According to PET-OMat-S (machine-learned potential), CrCoGe2 in P2_1 has a formation energy from the elements of -0.1 eV atom⁻¹. At the TPSS level, NiCoNb2Si2 in R-3m (remark: doubtful: it includes the strain energy of another functional's geometry) shows a formation energy from the elements of -0.1 eV atom⁻¹.